DFT results

formula	case	method	remark	CTL (+1/0) relative to the m-HfO2 VBM [eV]	CTL (0/-1) relative to the m-HfO2 VBM [eV]
interstitial H near the interface of monoclinic HfO2(001) on amorphous SiO2	0.6 Å into the monoclinic HfO2 from interface 2, bonded to 1 O at charge +2, bonded to 1 Hf + 1 Si at charge -1	HISS	one site in one model; a metastable level in HSE06; a lower state of another sort isn't counted; the H stays a proton, with its electrons on the stack's own atoms; its depth differs with its charge; the same calculation in HSE06 missed its lab check	5.79	3.89